Calculated properties

With r²SCAN, we obtain for Lu6Ni2Ga in Immm (r2SCAN structure, axes a < b < c) a product ρλ of resistivity and mean free path (constant mean free path, along a) of 24.4 ×10⁻¹⁶ Ω m², a product ρλ of resistivity and mean free path (constant mean free path, along b) of 36.1 ×10⁻¹⁶ Ω m², a product ρλ of resistivity and mean free path (constant mean free path, along c) of 44.1 ×10⁻¹⁶ Ω m² and a product ρλ of resistivity and mean free path (constant mean free path, from the conductivity's mean over directions) of 32.8 ×10⁻¹⁶ Ω m². With optB88-vdW//r2SCAN+rVV10, we obtain for the reaction AsH3 → AsH2* + H* (opening one of the surface's Si-Si bonds) on silicon (100) surface, 2×1 dimer reconstruction, with one chlorine atom on each dimer atom (1.18 nm² surface unit cell) (remark: r2SCAN+rVV10 missed its lab check on barriers) an activation barrier (from the adsorbed state) of 1.99 eV and a transition-state energy (relative to the separated reactants) of 1.80 eV. With HISS, we obtain for oxygen vacancy near the a-SiO₂/a-InGaZnO₄ interface (model 2) (2.3 Å into the amorphous InGaZnO4 from interface 1, total charge +2, reaction: H in the O vacancy + H on a nearby anion → the vacancy + H2) (remark: one path at one site in one model; an end point may not be fully relaxed; may include a change elsewhere in the stack; the path dips below its start; the reactants have a lower arrangement; no saddle lies above both ends; not checked against measurements) a forward barrier of 1.40 eV. Calculations on e + TiO(OH) → OH + TiO+ + 2e (dissociative ionization, gas phase) with CCSD(T)//ωB97X-D3(BJ) (remark: not checked against measurements; some of this molecule's thresholds have a large triples correction) yield a thermochemical threshold energy at 0 K of 11.55 eV. Calculations on gaseous TaF5(py) (name: pentafluoro(pyridine)tantalum) with binary-encounter-Bethe (BEB) theory on Hartree-Fock orbitals with an ωB97M-V threshold (remark: not checked against measurements; Hartree-Fock's electronic state may differ from DFT's) yield a peak total electron-impact ionization cross section of 17.9 Å² and an electron energy at the peak of the ionization cross section of 102 eV. With r²SCAN, we obtain for a K interstitial in low quartz (O₂Si) (net charge +1 e) (remark: such values missed their lab check; the frozen core may make Si's shifts 10 to 20% too large) an initial-state Si 2p binding-energy shift from the perfect crystal (mean over 2 atoms 3.0 Å from the defect's centre) of 1.17 eV, an initial-state Si 2p binding-energy shift from the perfect crystal (mean over 2 atoms 3.1 Å from the defect's centre) of 0.94 eV and an initial-state Si 2p binding-energy shift from the perfect crystal (mean over 2 atoms 3.2 Å from the defect's centre) of 1.05 eV. Calculations on interstitial molecular O₂ in amorphous InGaZnO₄ quenched at 270 K/ps (site bordering a void, geometry at charge 0: spin-triplet O₂, both O atoms without metal bonds) with HSE06 (remark: a learned potential made the glass; not checked against measurements, and a related check on crystals missed; one site in one model; includes a lasting rearrangement of the glass) yield a transition level below conduction band (0/-2) of 0.80 eV, a transition level below conduction band (0/-1) of 0.71 eV and a transition level below conduction band (-1/-2) of 0.89 eV. Calculations on the reaction Ru(cyclo[CCHCHCHCHCH])(chd)* → Ru(chd)* + cyclo[CCHCHCHCHCH]* on Ru(0001) precovered with 7.5 CO per nm² (1.59 nm² cell, chd: 1,3-cyclohexadiene) with harmonic transition-state theory on optB88-vdW//rev-vdW-DF2 (remark: the same calculation in rev-vdW-DF2 missed its lab check on clean surfaces' barriers) yield a log10 of the forward rate constant in s⁻¹ (200 °C) of 6.0, a log10 of the forward rate constant in s⁻¹ (300 °C) of 7.2, a log10 of the forward rate constant in s⁻¹ (400 °C) of 8.0 and a log10 of the backward rate constant in s⁻¹ (300 °C, per site at unit coverages) of 8.4. With LAK, we obtain for beta-HTa₂ in C222 (r²SCAN geometry, a < b < c setting) a product ρλ of resistivity and mean free path (constant mean free path, along a) of 8.33 ×10⁻¹⁶ Ω m², a product ρλ of resistivity and mean free path (constant mean free path, along b) of 10.1 ×10⁻¹⁶ Ω m², a product ρλ of resistivity and mean free path (constant mean free path, along c) of 10.1 ×10⁻¹⁶ Ω m² and a product ρλ of resistivity and mean free path (constant mean free path, from the conductivity's mean over directions) of 9.44 ×10⁻¹⁶ Ω m². With optB88-vdW//r2SCAN+rVV10, we obtain for the reaction [CH3O]* + Hf(NMe2)4 → NMe2* + [CH3O]Hf(NMe2)3 (Hf(NMe2)4 = tetrakis(dimethylamido)hafnium) at a full inhibitor layer of trimethoxy(propyl)silane (bound by Si(nPr)(OMe)3 → SiC5H13O2* + CH3O*; 1.3 per nm²) on bare C54 TiSi₂(001) surface (1.57 nm² surface unit cell) (remark: not checked against measurements; a higher saddle may lie on the way; an unconfirmed saddle; the slab has a lower form) a transition-state energy (relative to the separated reactants) of 0.13 eV and an activation barrier (from the adsorbed state) of 1.15 eV. With B2GP-PLYP-D3(BJ)//ωB97X-D3(BJ), we obtain for gas-phase negative ion formation via e⁻ + B₂(OH)₄ → HOB(OH)B(O)OH + H⁻ (parent molecule: tetrahydroxydiboron) (remark: not checked against measurements) a thermochemical threshold energy at 0 K of 4.06 eV. Calculations on the hcp Ru(0001) / 7.2 O atoms per nm² / CsCl-type RuAl(110) junction (listed bottom to top, 15:8 surface-cell match, strain ≤ 2%, close-packed rows parallel) with PBEsol + Landauer transport (remark: the same calculation in r2SCAN missed its lab check on sharp joins of pure metals; an idealized interface; its magnetic state is unsure; a lower structure may exist) yield a specific resistance of 1.61 fΩ m², a mean electron reflection probability (incident from the lower Ru) of 73.5 %, a mean electron reflection probability (incident from the upper RuAl) of 67.7 % and a Landauer conductance per area of 0.4392 ×10¹⁵ S/m². With r2SCAN ΔSCF on r2SCAN+rVV10 geometries, we obtain for an N atom (bonded to 2 C and Sn, and to Al of the surface; N-C 1.47 Å, N-Sn 2.24 Å, N-surface Al 2.08 Å) of intact adsorbed Sn(NMe2)4 on bare, unpassivated (110) NiAl (adsorbed at a surface density of 1.08 × 10¹⁴ per cm²) (remark: not checked against measurements; partly dissociated, with a bond stretched by over 18%) a core-level N 1s binding-energy shift (relative to N bonded to 2 C and Sn in gaseous Sn(NMe2)4, after adding the adsorbate-free surface's work function) of 0.10 eV, an initial-state part of the N 1s shift (relative to N bonded to 2 C and Sn in gaseous Sn(NMe2)4, after adding the adsorbate-free surface's work function) of 2.22 eV and a final-state (screening) part of the N 1s shift (relative to N bonded to 2 C and Sn in gaseous Sn(NMe2)4, after adding the adsorbate-free surface's work function) of -2.12 eV. Calculations on Heusler AlNbRu₂ (r²SCAN geometry) with LAK + Boltzmann transport with a constant mean free path (remark: the same calculation in r2SCAN missed its lab check; its Fermi surface is small, so slight doping could change this greatly; it has a gap, or nearly one, in some functional, so may be no metal) yield an ordinary weak-field Hall coefficient at 295 K (negative if electron-like) of -93.9 ×10⁻¹⁰ m³/C. Calculations on an O atom (bonded to 2 In and 1 Ga; 3.39 Å from the defect) at an O vacancy holding one H (charge -1; as H on metal; the missing O was bonded to 3 In and 1 Ga; nearest metals In at 2.1 Å, Ga at 2.2 Å, In at 2.5 Å, In at 2.7 Å and In at 3.7 Å) in amorphous InGaO_x (In/Ga = 3/1) with LAK on r2SCAN geometries (remark: such values missed their lab check; a learned potential made the glass; it may ionize in a larger cell; metals trap two of the electrons, and in HSE06 such forms are almost never as stable as charge +1) yield a quadrupole coupling C_Q of ¹⁷O of 5.45 MHz. Calculations on the complex formed by Fe on the Ga site and a vacant N site in wurtzite GaN in P6₃mc (charge 0, spin 2, about Cs symmetry, nucleus: Ga with 4 N at 1.91 to 1.96 Å, 3.21 Å from the atom with the most spin, mean of 2 alike) with HSE06 (remark: the isotropic part lacks core polarization) yield a principal ⁶⁹Ga hyperfine value (smallest in size) of 3.59 MHz, a principal ⁶⁹Ga hyperfine value (middle in size) of 4.33 MHz and a principal ⁶⁹Ga hyperfine value (largest in size) of 6.07 MHz.